DFT results

Within r²SCAN+rVV10, CaSn2As2 (R-3m) is found to have a band center ε_4p − E_F of occupied As states of -3.59 eV. Within r²SCAN+U, Ba2Ti2O5 (Pmmm) is found to have an interband ε_2 at 3 eV of 0.58 and an interband ε_2 at 5 eV of 5.0. Within r²SCAN+U shifted to the HSE06 gap, K3CrF6 (Fm-3m) is found to have a refractive index extrapolated to infinite wavelength of 1.42, a high-frequency relative permittivity of 2.03, a refractive index at 589 nm of 1.43, an Abbe value of 86, a direct-transition absorption onset at α = 1 × 10⁴ cm⁻¹ of 8.92 eV and a computed absorption onset relative to the band gap of 2.86 eV. Within r²SCAN+U, PaPu2F11 (Ibam) is found to have a Pu spin moment magnitude (with SOC) of 4.12 μB and a total m_s (with SOC) of 9.61 μB per formula unit. PdCd2Ga (P63/mmc) was studied in r²SCAN, where its computed bandgap equals 0.0 eV. Within r²SCAN+rVV10, Ge2As2Te5 (P-3m1) is found to have an As quadrupolar coupling magnitude of 2.27 MHz and an As NQR frequency ν_NQR (highest line) of 1.13 MHz. TiRhPt2 (P4/mmm) was studied in r²SCAN, where its Ti 3d electron count per atom (filled states) equals 2.7, its band center ε_3d − E_F of occupied Ti states equals -2.93 eV, its Rh 4d electron count per atom (filled states) equals 8.3, its band center ε_4d − E_F of occupied Rh states equals -2.83 eV, its Pt 5d electron count per atom (filled states) equals 8.9 and its band center ε_5d − E_F of occupied Pt states equals -4.04 eV. Within r²SCAN, Rh2IrAu (P4/mmm) is found to have an E_f of 0.1 eV atom⁻¹.